DFT results

BaSmFe2O5 in P4/mmm by PBEsol -> lattice constant a 3.864 Å, lattice constant c 7.341 Å, density 7.263 g/cm³, mean distance to the nearest neighbour 2.089 Å
PbSnSeTe in Pmm2, (001) biaxial strain, ε = +1.2% by r2SCAN -> lattice constant a 4.466 Å, lattice constant b 6.399 Å, lattice constant c 8.920 Å, density 6.938 g/cm³, mean distance to the nearest neighbour 3.027 Å, shortest distance from Pb to its first shell of neighbours 3.023 Å
trifluoroiodomethane in Cmc21 by HSE06+D3 (remark: doubtful: two programs disagree under rev-vdW-DF2) -> lattice constant a 8.088 Å, lattice constant b 10.79 Å, lattice constant c 4.922 Å
Cu5Zn2Ga in I4/mmm, +1.2% uniaxial strain along [110] by r2SCAN -> lattice constant a 3.822 Å, lattice constant c 13.51 Å, density 8.722 g/cm³, mean distance to the nearest neighbour 2.538 Å, shortest distance from Zn to its first shell of neighbours 2.538 Å, longest distance from Zn to its first shell of neighbours 2.709 Å
Cu3SbTe4 in I-42m by r2SCAN -> lattice constant a 6.078 Å, lattice constant c 12.08 Å, density 6.121 g/cm³, mean distance to the nearest neighbour 2.596 Å, shortest distance from Sb to its first shell of neighbours 2.842 Å, longest distance from Sb to its first shell of neighbours 2.842 Å
Ti3Pt3Ge2Si in Imm2, (001) biaxial strain, ε = -0.8% by r2SCAN -> lattice constant a 4.153 Å, lattice constant b 12.47 Å, lattice constant c 5.982 Å, density 9.676 g/cm³, mean distance to the nearest neighbour 2.534 Å, shortest distance from Pt to its first shell of neighbours 2.508 Å
K2AgAuTe2 in P-6m2 by r2SCAN -> lattice constant a 4.748 Å, lattice constant c 9.709 Å, density 5.591 g/cm³, mean distance to the nearest neighbour 3.048 Å
NaLaZr2O6 in P4/mmm by r2SCAN -> lattice constant a 4.088 Å, lattice constant c 8.338 Å, density 5.247 g/cm³, mean distance to the nearest neighbour 2.216 Å
SrMg3PbN4 in Cm, uniaxially strained by +1.5% along [001] by r2SCAN -> lattice constant a 12.30 Å, lattice constant b 3.491 Å, lattice constant c 8.729 Å, density 5.295 g/cm³, mean distance to the nearest neighbour 2.154 Å, shortest distance from N to its first shell of neighbours 2.043 Å
VAl2Fe in I4/mmm by PBEsol -> lattice constant a 3.839 Å, lattice constant c 7.218 Å, density 5.019 g/cm³, mean distance to the nearest neighbour 2.635 Å
ZrVW in Imma by r2SCAN -> lattice constant a 5.281 Å, lattice constant b 5.326 Å, lattice constant c 7.459 Å, density 10.32 g/cm³, mean distance to the nearest neighbour 2.793 Å
Cu5Ni3 in Cmmm by r2SCAN -> lattice constant a 7.069 Å, lattice constant b 7.082 Å, lattice constant c 3.524 Å, density 9.295 g/cm³, mean distance to the nearest neighbour 2.487 Å
Cu8Ga in I4/mmm by r2SCAN -> lattice constant a 7.624 Å, lattice constant c 3.641 Å, density 9.073 g/cm³, mean distance to the nearest neighbour 2.526 Å
PuGaSn in P6/mmm by PBEsol -> lattice constant a 4.878 Å, lattice constant c 6.427 Å, density 10.85 g/cm³, mean distance to the nearest neighbour 2.901 Å
Sn2Ge5Se7 in R-3m, (0001) biaxial strain, ε = +3% by r2SCAN -> lattice constant a 4.166 Å, lattice constant c 68.07 Å, density 5.617 g/cm³, mean distance to the nearest neighbour 2.890 Å, shortest distance from Ge to its first shell of neighbours 2.858 Å, longest distance from Ge to its first shell of neighbours 2.871 Å
Cd3Zn3SeTe5 in P2/m, at 3 GPa by r2SCAN -> lattice constant a 7.076 Å, lattice constant b 4.065 Å, lattice constant c 10.02 Å, density 7.208 g/cm³, mean distance to the nearest neighbour 2.783 Å, shortest distance from Zn to its first shell of neighbours 2.713 Å
Y2C3N6 in C2/m, uniaxially strained by +1% along [010] by HSE06 -> lattice constant a 14.24 Å, lattice constant b 3.824 Å, lattice constant c 5.200 Å, density 3.514 g/cm³, mean distance to the nearest neighbour 1.421 Å, shortest distance from Y to its first shell of neighbours 2.333 Å
Tl2VSCl5 in I4mm, (001) biaxial strain, ε = +2% by HSE06 -> lattice constant a 7.025 Å, lattice constant c 9.886 Å, density 4.554 g/cm³, mean distance to the nearest neighbour 2.534 Å, shortest distance from Cl to its first shell of neighbours 2.306 Å, longest distance from Cl to its first shell of neighbours 2.518 Å
Ti5Mo3 in P4/mmm by r2SCAN -> lattice constant a 3.222 Å, lattice constant c 12.54 Å, density 6.725 g/cm³, mean distance to the nearest neighbour 2.683 Å, shortest distance from Ti to its first shell of neighbours 2.646 Å, longest distance from Ti to its first shell of neighbours 3.313 Å
CsRb3P2Cl10 in Pmm2 by r2SCAN -> lattice constant a 7.454 Å, lattice constant b 7.499 Å, lattice constant c 8.983 Å, density 2.664 g/cm³, mean distance to the nearest neighbour 2.603 Å
carbon dioxide in Pnma, pressurized to 1 GPa by HSE06+D3 (remark: doubtful: two programs disagree under rVV10) -> lattice constant a 8.881 Å, change in volume -9.741 %
Zr3Co2PdAl3 in P-62m by r2SCAN -> lattice constant a 6.974 Å, lattice constant c 3.478 Å, density 6.561 g/cm³, mean distance to the nearest neighbour 2.609 Å
rocksalt scandium phosphide in Fm-3m by r2SCAN -> lattice constant a 5.324 Å, density 3.342 g/cm³, mean distance to the nearest neighbour 2.662 Å [lab value: a = 5.312 Å (NaCl type), density 3.365 g/cm³ (NaCl type, powder, x-ray density)]
W2Re2S5Te3 in P3m1 by r2SCAN+D3(BJ) -> lattice constant a 3.235 Å, lattice constant c 26.43 Å, density 8.894 g/cm³, mean distance to the nearest neighbour 2.508 Å